Relaxed structures from a DFT study of a neutral Si atom on Ga's site in clean GaAs(001)-c(4×4)β, strained by −3.0% in its plane

They can include metastable forms and reference structures, such as a clean host or a free molecule. Learned potentials proposed many of the starting structures, and made any amorphous part.

A slab (As62Ga47H12Si), relaxed in r2SCAN+rVV10 with the first 28 atoms held:
122
Lattice="10.9565 0 0 0 10.9565 0 0 0 32.5" pbc="T T F"
H 3.302 0.563 6
H 8.78 0.563 6
H 4.915 2.176 6
H 10.394 2.176 6
H 0.563 3.302 6
H 6.041 3.302 6
H 3.302 6.041 6
H 8.78 6.041 6
H 4.915 7.654 6
H 10.394 7.654 6
H 0.563 8.78 6
H 6.041 8.78 6
As 4.109 1.37 7.02
As 9.587 1.37 7.02
As 1.37 4.109 7.02
As 6.848 4.109 7.02
As 4.109 6.848 7.02
As 9.587 6.848 7.02
As 1.37 9.587 7.02
As 6.848 9.587 7.02
Ga 0 0 8.461
Ga 5.478 0 8.461
Ga 2.739 2.739 8.461
Ga 8.217 2.739 8.461
Ga 0 5.478 8.461
Ga 5.478 5.478 8.461
Ga 2.739 8.217 8.461
Ga 8.217 8.217 8.461
As 1.379 1.332 9.91
As 6.862 1.33 9.909
As 4.069 4.123 9.909
As 9.553 4.119 9.911
As 1.384 6.808 9.912
As 6.859 6.813 9.909
As 4.071 9.597 9.911
As 9.547 9.601 9.912
Ga 5.438 2.698 11.317
Ga 10.917 2.697 11.334
Ga 5.438 8.177 11.331
Ga 10.916 8.177 11.324
Ga 2.663 5.4 11.399
Ga 8.145 5.407 11.385
Ga 2.655 10.875 11.388
Ga 8.139 10.882 11.399
As 4.058 1.321 12.773
As 9.532 1.326 12.796
As 1.31 4.033 12.84
As 6.781 4.041 12.816
As 4.068 6.792 12.794
As 9.539 6.8 12.78
As 1.299 9.518 12.828
As 6.772 9.526 12.839
Ga 2.692 2.645 14.264
Ga 8.178 2.709 14.259
Ga 5.445 5.434 14.259
Ga 10.887 5.426 14.251
Ga 2.7 8.158 14.251
Ga 8.169 8.152 14.251
Ga 5.379 10.905 14.259
Ga 10.892 10.912 14.258
As 1.308 1.311 15.716
As 6.769 1.337 15.71
As 4.079 4.033 15.724
As 9.54 4.056 15.721
As 1.328 6.779 15.67
As 6.797 6.8 15.714
As 4.049 9.526 15.721
As 9.515 9.541 15.686
Si 5.428 2.679 17.124
Ga 10.91 8.158 17.12
Ga 10.907 2.683 17.189
Ga 2.67 5.429 17.163
Ga 8.157 5.423 17.163
Ga 5.428 8.161 17.185
Ga 2.675 10.898 17.167
Ga 8.155 10.899 17.162
As 9.525 1.284 18.596
As 4.098 1.371 18.556
As 6.747 3.994 18.56
As 1.332 4.069 18.605
As 4.022 6.794 18.599
As 9.555 6.796 18.587
As 1.289 9.52 18.593
As 6.802 9.549 18.607
Ga 5.33 5.357 20.037
Ga 8.231 8.213 20.04
Ga 8.15 2.625 20.063
Ga 2.718 2.738 20.081
Ga 10.922 5.437 20.069
Ga 2.648 8.162 20.07
Ga 5.455 10.935 20.067
Ga 10.877 10.867 20.082
As 6.797 6.768 21.299
As 1.335 1.307 21.402
As 9.591 3.978 21.425
As 3.969 9.631 21.429
As 6.791 1.316 21.573
As 4.05 4.048 21.623
As 1.31 6.797 21.559
As 9.539 9.53 21.607
Ga 8.169 5.401 22.705
Ga 5.41 8.173 22.663
Ga 2.622 0.014 22.996
Ga 0.009 2.62 22.956
Ga 8.262 0.078 23.088
Ga 5.333 2.541 23.107
Ga 2.535 5.34 23.089
Ga 0.087 8.254 23.092
As 6.903 4.124 24.289
As 9.455 6.68 24.274
As 4.129 6.911 24.256
As 6.684 9.445 24.254
As 9.802 1.218 24.563
As 3.805 1.404 24.596
As 1.397 3.799 24.563
As 1.221 9.786 24.584
As 8.653 3.117 25.714
As 10.456 4.938 25.713
As 5.884 5.902 25.702
As 7.687 7.694 25.702
As 3.136 8.636 25.709
As 4.957 10.441 25.708

A slab (As62Ga47H12Si), relaxed in r2SCAN+rVV10 with the first 28 atoms held:
122
Lattice="10.9565 0 0 0 10.9565 0 0 0 32.5" pbc="T T F"
H 3.302 0.563 6
H 8.78 0.563 6
H 4.915 2.176 6
H 10.394 2.176 6
H 0.563 3.302 6
H 6.041 3.302 6
H 3.302 6.041 6
H 8.78 6.041 6
H 4.915 7.654 6
H 10.394 7.654 6
H 0.563 8.78 6
H 6.041 8.78 6
As 4.109 1.37 7.02
As 9.587 1.37 7.02
As 1.37 4.109 7.02
As 6.848 4.109 7.02
As 4.109 6.848 7.02
As 9.587 6.848 7.02
As 1.37 9.587 7.02
As 6.848 9.587 7.02
Ga 0 0 8.461
Ga 5.478 0 8.461
Ga 2.739 2.739 8.461
Ga 8.217 2.739 8.461
Ga 0 5.478 8.461
Ga 5.478 5.478 8.461
Ga 2.739 8.217 8.461
Ga 8.217 8.217 8.461
As 1.384 1.33 9.902
As 6.866 1.328 9.915
As 4.067 4.127 9.916
As 9.549 4.121 9.907
As 1.386 6.804 9.916
As 6.862 6.809 9.905
As 4.069 9.602 9.904
As 9.543 9.603 9.916
Ga 5.445 2.705 11.321
Ga 10.919 2.696 11.314
Ga 5.437 8.178 11.311
Ga 10.911 8.171 11.321
Ga 2.662 5.401 11.418
Ga 8.14 5.402 11.388
Ga 2.661 10.881 11.384
Ga 8.14 10.88 11.418
As 4.059 1.323 12.771
As 9.561 1.329 12.794
As 1.293 4.017 12.839
As 6.784 4.045 12.826
As 4.071 6.821 12.791
As 9.535 6.796 12.781
As 1.3 9.521 12.817
As 6.757 9.508 12.837
Ga 2.714 2.669 14.262
Ga 8.189 2.69 14.252
Ga 5.426 5.446 14.253
Ga 10.878 5.418 14.252
Ga 8.161 8.143 14.253
Ga 2.681 8.167 14.255
Ga 5.402 10.926 14.254
Ga 10.9 10.892 14.263
As 6.808 1.311 15.664
As 9.539 4.048 15.727
As 4.054 4.072 15.682
As 1.319 6.779 15.665
As 6.788 6.799 15.721
As 9.515 9.532 15.683
As 1.343 1.288 15.754
As 4.027 9.561 15.758
Ga 5.432 2.679 17.092
Ga 2.675 5.427 17.134
Ga 10.912 8.16 17.093
Ga 8.151 10.903 17.134
Ga 10.903 2.687 17.22
Ga 8.156 5.422 17.193
Ga 5.432 8.159 17.215
Si 2.679 10.901 17.179
As 4.041 1.312 18.546
As 9.505 1.285 18.596
As 6.769 4.009 18.596
As 1.343 4.08 18.604
As 4.022 6.775 18.599
As 9.576 6.815 18.588
As 1.317 9.545 18.553
As 6.809 9.562 18.608
Ga 5.363 5.355 20.038
Ga 8.233 8.218 20.038
Ga 2.689 2.706 20.078
Ga 8.148 2.655 20.069
Ga 10.926 5.44 20.07
Ga 2.68 8.162 20.068
Ga 5.419 10.906 20.069
Ga 10.875 10.897 20.077
As 6.796 6.788 21.309
As 1.317 1.311 21.426
As 9.608 3.976 21.438
As 6.774 1.317 21.549
As 1.311 6.811 21.549
As 3.968 9.616 21.464
As 4.053 4.033 21.595
As 9.552 9.531 21.594
Ga 8.174 5.407 22.692
Ga 5.416 8.168 22.692
Ga 2.611 0.014 23.011
Ga 0.003 2.626 22.983
Ga 8.251 0.085 23.065
Ga 5.325 2.538 23.097
Ga 2.543 5.332 23.065
Ga 0.091 8.261 23.097
As 6.906 4.125 24.272
As 9.458 6.679 24.268
As 4.132 6.895 24.268
As 6.689 9.453 24.267
As 9.779 1.215 24.564
As 3.797 1.414 24.597
As 1.411 3.806 24.566
As 1.212 9.788 24.6
As 8.641 3.13 25.709
As 10.455 4.947 25.71
As 5.899 5.889 25.705
As 7.7 7.689 25.704
As 3.139 8.633 25.709
As 4.952 10.446 25.71

A slab (As62Ga47H12Si, net moment 0.9 μB), relaxed in r2SCAN+rVV10 with the first 28 atoms held:
122
Lattice="10.9565 0 0 0 10.9565 0 0 0 32.5" pbc="T T F"
H 3.302 0.563 6
H 8.78 0.563 6
H 4.915 2.176 6
H 10.394 2.176 6
H 0.563 3.302 6
H 6.041 3.302 6
H 3.302 6.041 6
H 8.78 6.041 6
H 4.915 7.654 6
H 10.394 7.654 6
H 0.563 8.78 6
H 6.041 8.78 6
As 4.109 1.37 7.02
As 9.587 1.37 7.02
As 1.37 4.109 7.02
As 6.848 4.109 7.02
As 4.109 6.848 7.02
As 9.587 6.848 7.02
As 1.37 9.587 7.02
As 6.848 9.587 7.02
Ga 0 0 8.461
Ga 5.478 0 8.461
Ga 2.739 2.739 8.461
Ga 8.217 2.739 8.461
Ga 0 5.478 8.461
Ga 5.478 5.478 8.461
Ga 2.739 8.217 8.461
Ga 8.217 8.217 8.461
As 1.384 1.329 9.907
As 6.86 1.339 9.918
As 4.07 4.123 9.909
As 9.539 4.121 9.915
As 1.393 6.807 9.918
As 6.862 6.807 9.902
As 4.071 9.589 9.916
As 9.549 9.601 9.912
Ga 5.415 2.695 11.331
Ga 10.912 2.693 11.317
Ga 5.461 8.175 11.323
Ga 10.923 8.178 11.326
Ga 2.659 5.378 11.405
Ga 8.141 5.422 11.397
Ga 2.661 10.874 11.392
Ga 8.143 10.885 11.399
As 4.06 1.309 12.785
As 9.536 1.337 12.786
As 1.284 4.031 12.829
As 4.09 6.777 12.816
As 9.549 6.798 12.781
As 1.313 9.509 12.831
As 6.774 9.521 12.826
As 6.758 4.063 12.858
Ga 2.687 2.666 14.24
Si 5.42 5.431 14.249
Ga 8.168 8.147 14.235
Ga 8.187 2.688 14.293
Ga 10.881 5.422 14.267
Ga 2.706 8.165 14.293
Ga 5.405 10.898 14.267
Ga 10.9 10.916 14.263
As 4.081 4.086 15.65
As 1.327 1.317 15.721
As 6.8 1.302 15.682
As 9.539 4.058 15.742
As 1.311 6.789 15.683
As 6.767 6.757 15.678
As 4.053 9.543 15.742
As 9.519 9.524 15.684
Ga 5.454 2.683 17.13
Ga 2.681 5.445 17.14
Ga 10.908 8.168 17.134
Ga 8.165 10.898 17.143
Ga 10.916 2.678 17.2
Ga 8.15 5.403 17.204
Ga 5.412 8.153 17.195
Ga 2.674 10.907 17.208
As 9.529 1.282 18.602
As 4.064 1.36 18.588
As 6.776 4.022 18.618
As 1.362 4.058 18.596
As 4.029 6.776 18.611
As 9.551 6.811 18.584
As 1.282 9.521 18.609
As 6.812 9.543 18.592
Ga 10.929 5.431 20.044
Ga 5.431 10.928 20.044
Ga 8.166 2.648 20.067
Ga 2.712 2.705 20.105
Ga 5.352 5.352 20.063
Ga 2.655 8.159 20.067
Ga 8.235 8.228 20.052
Ga 10.883 10.881 20.104
As 6.797 6.791 21.318
As 9.617 3.979 21.438
As 3.981 9.614 21.438
As 1.32 1.314 21.469
As 6.793 1.306 21.544
As 1.311 6.788 21.544
As 4.04 4.038 21.639
As 9.547 9.544 21.631
Ga 8.179 5.411 22.693
Ga 5.416 8.175 22.69
Ga 10.952 2.642 23.01
Ga 2.645 10.946 23.012
Ga 8.256 0.108 23.086
Ga 5.336 2.513 23.087
Ga 2.515 5.331 23.089
Ga 0.113 8.253 23.085
As 6.884 4.135 24.263
As 9.451 6.705 24.267
As 4.14 6.88 24.261
As 6.71 9.445 24.266
As 9.732 1.276 24.609
As 3.863 1.351 24.617
As 1.355 3.857 24.618
As 1.28 9.725 24.612
As 5.896 5.893 25.722
As 7.693 7.69 25.725
As 8.601 3.169 25.75
As 10.415 4.986 25.754
As 3.176 8.594 25.751
As 4.992 10.409 25.753

A slab (As62Ga47H12Si, net moment 0.9 μB), relaxed in r2SCAN+rVV10 with the first 28 atoms held:
122
Lattice="10.9565 0 0 0 10.9565 0 0 0 32.5" pbc="T T F"
H 3.302 0.563 6
H 8.78 0.563 6
H 4.915 2.176 6
H 10.394 2.176 6
H 0.563 3.302 6
H 6.041 3.302 6
H 3.302 6.041 6
H 8.78 6.041 6
H 4.915 7.654 6
H 10.394 7.654 6
H 0.563 8.78 6
H 6.041 8.78 6
As 4.109 1.37 7.02
As 9.587 1.37 7.02
As 1.37 4.109 7.02
As 6.848 4.109 7.02
As 4.109 6.848 7.02
As 9.587 6.848 7.02
As 1.37 9.587 7.02
As 6.848 9.587 7.02
Ga 0 0 8.461
Ga 5.478 0 8.461
Ga 2.739 2.739 8.461
Ga 8.217 2.739 8.461
Ga 0 5.478 8.461
Ga 5.478 5.478 8.461
Ga 2.739 8.217 8.461
Ga 8.217 8.217 8.461
As 1.371 1.333 9.916
As 6.862 1.331 9.908
As 4.078 4.12 9.918
As 9.547 4.122 9.904
As 1.383 6.81 9.911
As 6.862 6.8 9.914
As 4.068 9.602 9.907
As 9.547 9.61 9.918
Ga 5.435 2.675 11.331
Ga 10.915 2.721 11.326
Ga 5.434 8.172 11.315
Ga 10.919 8.183 11.326
Ga 2.666 5.403 11.398
Ga 8.161 5.402 11.397
Ga 2.656 10.879 11.392
Ga 8.118 10.878 11.405
As 4.049 1.321 12.785
As 9.515 1.352 12.821
As 1.304 4.036 12.83
As 4.077 6.797 12.782
As 9.538 6.81 12.782
As 1.292 9.53 12.831
As 6.77 9.502 12.826
As 6.804 4.016 12.859
Ga 10.883 5.428 14.24
Ga 5.403 10.9 14.238
Ga 2.687 2.67 14.269
Si 8.176 2.687 14.256
Ga 5.421 5.443 14.29
Ga 8.165 8.148 14.264
Ga 2.706 8.164 14.262
Ga 10.901 10.916 14.296
As 6.824 1.34 15.64
As 1.327 1.313 15.731
As 9.5 4.032 15.694
As 4.043 4.062 15.693
As 1.311 6.784 15.676
As 6.797 6.8 15.728
As 4.059 9.545 15.731
As 9.527 9.525 15.694
Ga 5.431 2.707 17.131
Ga 2.668 5.428 17.145
Ga 10.917 8.16 17.136
Ga 8.184 10.913 17.14
Ga 10.904 2.663 17.197
Ga 8.131 5.424 17.205
Ga 5.428 8.167 17.198
Ga 2.684 10.898 17.209
As 4.08 1.346 18.589
As 9.524 1.29 18.616
As 6.775 4.023 18.619
As 1.328 4.066 18.598
As 4.023 6.783 18.598
As 9.565 6.797 18.585
As 1.284 9.521 18.611
As 6.805 9.579 18.591
Ga 8.238 8.237 20.028
Ga 2.706 2.705 20.084
Ga 8.157 2.658 20.078
Ga 5.344 5.362 20.053
Ga 10.923 5.43 20.068
Ga 2.659 8.156 20.067
Ga 5.432 10.935 20.067
Ga 10.888 10.881 20.108
As 6.795 6.803 21.301
As 3.978 9.613 21.446
As 1.322 1.319 21.468
As 9.608 3.981 21.455
As 6.792 1.315 21.561
As 4.033 4.041 21.627
As 1.313 6.794 21.553
As 9.543 9.544 21.626
Ga 8.165 5.424 22.689
Ga 5.419 8.176 22.687
Ga 10.952 2.643 23.016
Ga 2.642 10.949 23.016
Ga 8.262 0.11 23.091
Ga 5.324 2.524 23.089
Ga 2.517 5.33 23.088
Ga 0.109 8.261 23.087
As 6.874 4.147 24.263
As 9.443 6.713 24.263
As 4.142 6.882 24.258
As 6.708 9.448 24.264
As 9.733 1.278 24.619
As 3.858 1.355 24.622
As 1.353 3.863 24.623
As 1.276 9.731 24.616
As 8.596 3.18 25.747
As 5.889 5.899 25.722
As 7.693 7.699 25.724
As 3.176 8.596 25.748
As 10.408 4.996 25.751
As 4.992 10.412 25.753

A slab (As62Ga47H12Si, net moment 0.9 μB), relaxed in r2SCAN+rVV10 with the first 28 atoms held:
122
Lattice="10.9565 0 0 0 10.9565 0 0 0 32.5" pbc="T T F"
H 3.302 0.563 6
H 8.78 0.563 6
H 4.915 2.176 6
H 10.394 2.176 6
H 0.563 3.302 6
H 6.041 3.302 6
H 3.302 6.041 6
H 8.78 6.041 6
H 4.915 7.654 6
H 10.394 7.654 6
H 0.563 8.78 6
H 6.041 8.78 6
As 4.109 1.37 7.02
As 9.587 1.37 7.02
As 1.37 4.109 7.02
As 6.848 4.109 7.02
As 4.109 6.848 7.02
As 9.587 6.848 7.02
As 1.37 9.587 7.02
As 6.848 9.587 7.02
Ga 0 0 8.461
Ga 5.478 0 8.461
Ga 2.739 2.739 8.461
Ga 8.217 2.739 8.461
Ga 0 5.478 8.461
Ga 5.478 5.478 8.461
Ga 2.739 8.217 8.461
Ga 8.217 8.217 8.461
As 1.384 1.331 9.904
As 6.848 1.334 9.918
As 4.069 4.121 9.908
As 9.557 4.12 9.915
As 1.381 6.801 9.918
As 6.862 6.809 9.905
As 4.066 9.613 9.915
As 9.547 9.6 9.912
Ga 5.436 2.719 11.335
Ga 10.915 2.675 11.324
Ga 5.439 8.182 11.313
Ga 10.911 8.171 11.328
Ga 2.682 5.403 11.404
Ga 8.143 5.403 11.389
Ga 2.637 10.879 11.4
Ga 8.134 10.88 11.396
As 4.028 1.346 12.824
As 9.531 1.329 12.783
As 6.787 4.043 12.828
As 4.064 6.819 12.779
As 9.543 6.788 12.784
As 1.297 9.509 12.831
As 6.76 9.523 12.826
As 1.318 4.012 12.862
Ga 5.417 5.442 14.234
Ga 10.891 10.915 14.24
Si 2.68 2.671 14.26
Ga 8.178 2.688 14.267
Ga 10.875 5.425 14.294
Ga 8.16 8.147 14.259
Ga 2.703 8.164 14.267
Ga 5.402 10.896 14.293
As 4.018 4.033 15.648
As 1.337 1.34 15.686
As 6.801 1.311 15.682
As 9.513 4.06 15.741
As 1.313 6.8 15.683
As 6.782 6.782 15.718
As 4.047 9.526 15.741
As 9.527 9.542 15.685
Ga 5.416 2.655 17.129
Ga 2.642 5.416 17.14
Ga 10.9 8.171 17.134
Ga 8.157 10.9 17.145
Ga 10.903 2.708 17.199
Ga 8.14 5.433 17.207
Ga 5.432 8.153 17.2
Ga 2.695 10.907 17.204
As 4.057 1.349 18.614
As 9.53 1.285 18.59
As 6.751 4.026 18.591
As 1.336 4.061 18.623
As 4.02 6.763 18.584
As 9.554 6.815 18.598
As 1.273 9.538 18.595
As 6.803 9.558 18.607
Ga 8.146 2.657 20.045
Ga 2.65 8.154 20.044
Ga 2.698 2.703 20.116
Ga 5.339 5.35 20.052
Ga 10.913 5.439 20.068
Ga 8.228 8.233 20.053
Ga 5.427 10.925 20.068
Ga 10.875 10.887 20.104
As 6.784 6.791 21.309
As 9.591 3.978 21.439
As 3.966 9.603 21.438
As 1.306 1.314 21.478
As 6.79 1.318 21.547
As 1.309 6.8 21.546
As 4.032 4.043 21.64
As 9.539 9.549 21.632
Ga 8.159 5.414 22.692
Ga 5.405 8.17 22.687
Ga 10.93 2.645 23.012
Ga 2.633 10.939 23.014
Ga 8.249 0.113 23.089
Ga 5.327 2.519 23.089
Ga 2.507 5.336 23.089
Ga 0.104 8.259 23.088
As 6.869 4.142 24.269
As 9.435 6.71 24.261
As 4.132 6.881 24.264
As 6.698 9.446 24.259
As 3.853 1.348 24.613
As 9.719 1.28 24.619
As 1.337 3.864 24.614
As 1.269 9.728 24.621
As 5.882 5.898 25.726
As 7.682 7.698 25.722
As 8.586 3.178 25.755
As 10.4 4.996 25.753
As 3.169 8.596 25.754
As 4.986 10.411 25.751

A slab (As62Ga47H12Si, net moment 0.8 μB), relaxed in r2SCAN+rVV10 with the first 28 atoms held:
122
Lattice="10.9565 0 0 0 10.9565 0 0 0 32.5" pbc="T T F"
H 3.302 0.563 6
H 8.78 0.563 6
H 4.915 2.176 6
H 10.394 2.176 6
H 0.563 3.302 6
H 6.041 3.302 6
H 3.302 6.041 6
H 8.78 6.041 6
H 4.915 7.654 6
H 10.394 7.654 6
H 0.563 8.78 6
H 6.041 8.78 6
As 4.109 1.37 7.02
As 9.587 1.37 7.02
As 1.37 4.109 7.02
As 6.848 4.109 7.02
As 4.109 6.848 7.02
As 9.587 6.848 7.02
As 1.37 9.587 7.02
As 6.848 9.587 7.02
Ga 0 0 8.461
Ga 5.478 0 8.461
Ga 2.739 2.739 8.461
Ga 8.217 2.739 8.461
Ga 0 5.478 8.461
Ga 5.478 5.478 8.461
Ga 2.739 8.217 8.461
Ga 8.217 8.217 8.461
As 1.385 1.331 9.904
As 6.848 1.333 9.918
As 4.069 4.121 9.908
As 9.557 4.12 9.915
As 1.382 6.8 9.918
As 6.862 6.809 9.905
As 4.066 9.613 9.915
As 9.547 9.6 9.912
Ga 5.436 2.719 11.334
Ga 10.915 2.675 11.323
Ga 5.439 8.182 11.313
Ga 10.911 8.171 11.328
Ga 2.682 5.403 11.405
Ga 8.143 5.403 11.389
Ga 2.638 10.879 11.401
Ga 8.134 10.879 11.397
As 4.029 1.346 12.824
As 9.532 1.329 12.782
As 6.787 4.043 12.828
As 4.065 6.819 12.779
As 9.544 6.787 12.784
As 1.297 9.508 12.831
As 6.76 9.523 12.826
As 1.318 4.012 12.863
Ga 5.418 5.442 14.235
Ga 10.892 10.916 14.239
Si 2.681 2.671 14.26
Ga 8.179 2.688 14.267
Ga 10.875 5.425 14.295
Ga 8.161 8.147 14.259
Ga 2.703 8.164 14.267
Ga 5.402 10.895 14.294
As 4.019 4.032 15.648
As 1.339 1.34 15.686
As 6.802 1.31 15.682
As 9.514 4.059 15.741
As 1.314 6.799 15.683
As 6.784 6.782 15.718
As 4.048 9.525 15.742
As 9.528 9.542 15.685
Ga 5.417 2.654 17.129
Ga 2.643 5.415 17.141
Ga 10.901 8.17 17.134
Ga 8.158 10.9 17.145
Ga 10.904 2.708 17.199
Ga 8.141 5.433 17.208
Ga 5.434 8.152 17.2
Ga 2.696 10.907 17.205
As 4.058 1.348 18.615
As 9.532 1.285 18.59
As 6.751 4.025 18.591
As 1.337 4.061 18.624
As 4.022 6.762 18.584
As 9.555 6.815 18.598
As 1.274 9.537 18.596
As 6.804 9.558 18.607
Ga 8.149 2.657 20.044
Ga 2.653 8.154 20.043
Ga 2.699 2.703 20.117
Ga 5.339 5.349 20.053
Ga 10.914 5.44 20.068
Ga 8.229 8.232 20.054
Ga 5.428 10.924 20.069
Ga 10.876 10.886 20.105
As 6.785 6.79 21.31
As 9.593 3.978 21.439
As 3.968 9.602 21.439
As 1.307 1.314 21.478
As 6.792 1.318 21.547
As 1.311 6.801 21.546
As 4.033 4.042 21.641
As 9.54 9.549 21.633
Ga 8.16 5.413 22.693
Ga 5.406 8.169 22.689
Ga 10.932 2.644 23.011
Ga 2.634 10.939 23.014
Ga 8.25 0.113 23.089
Ga 5.329 2.518 23.09
Ga 2.508 5.336 23.09
Ga 0.106 8.259 23.088
As 6.871 4.141 24.27
As 9.438 6.71 24.261
As 4.133 6.881 24.266
As 6.7 9.446 24.26
As 3.855 1.348 24.613
As 9.721 1.28 24.619
As 1.339 3.863 24.614
As 1.27 9.729 24.621
As 5.885 5.897 25.727
As 7.685 7.696 25.722
As 8.588 3.176 25.756
As 10.402 4.995 25.752
As 3.169 8.596 25.755
As 4.987 10.411 25.752
